Calculations on orthorhombic Al3TaTi2 in Cmmm with rSCAN yield a R(589 nm) of 50.41 %, an index of refraction at 589 nm of 2.920, an imaginary part of the refractive index at 589 nm of 2.861, an index of refraction at 193 nm of 2.178 and an imaginary part of the refractive index at 193 nm of 2.493.

Experiment gives CdO (phase not stated) a refractive index of 2.49 (298 K, lithium line). Calculations on CdO in P3m1 with PBEsol yield a R(589 nm) of 15.26 %, an index of refraction at 589 nm of 2.043, an imaginary part of the refractive index at 589 nm of 0.620, an index of refraction at 193 nm of 1.771 and an imaginary part of the refractive index at 193 nm of 0.629.